Computed values

gas-phase dissociative ionization e⁻ + Zr(OMe)4(SMe2) → Zr(OMe)3(SMe2) + OCH3⁺ (rearranged) + 2 e⁻ / ωB97M-V//ωB97X-D3(BJ) (remark: not checked against measurements) / thermochemical onset at 0 K 11.99 eV
amorphous HfO2 with 6.7 OH groups/nm², Zn atom (in C2H5Zn; bonded to C, and to 2 O of the surface) of the adsorbed product of the step O-H* + ZnEt2 → O-ZnEt* + C2H6, adsorbed at a surface density of 0.84 × 10¹⁴ per cm² / PBEsol ΔSCF on r2SCAN+rVV10 geometries (remark: not checked against measurements; one small patch, and a learned potential made the glass; the product may have lower forms) / Zn 2p3/2 BE shift referenced to Zn bonded to 2 C in the free diethylzinc molecule -2.01 eV